Computed values

pristine Pt(111), Co atom (in C11H10Co2O5; bonded to 4 C, and to 2 Pt of the surface) of the adsorbed product of the step CCTBA → CO* + C11H10Co2O5* (CCTBA dissociates at its Co-C bond), adsorption density 0.94 nm⁻² | r2SCAN ΔSCF on r2SCAN+rVV10 geometries (remark: its lab check passed, but had no case like this; the program warned about the relaxation's electronic state; its calibration, in a metal, may not carry over; the product may have lower forms; less sure for a transition metal in a compound) | core-level Co 2p3/2 binding energy (from the Fermi level, calibrated to one measured line): 778.89 eV
pristine Co(0001), surface Co atom (bonded to 9 Co, and to O of the adsorbate; 0.1 Å above the adsorbate-free surface's top heavy atom; one of 2 alike) beside the adsorbed product of the step OH* → O* + H* (earlier: OH is adsorbed alone), adsorption density 1.19 nm⁻² | r2SCAN ΔSCF on r2SCAN+rVV10 geometries (remark: its calibration, in a metal, may not carry over; the product may have lower forms; about the mean of a spin-split line) | core-level Co 2p3/2 binding energy (from the Fermi level, calibrated to one measured line): 778.47 eV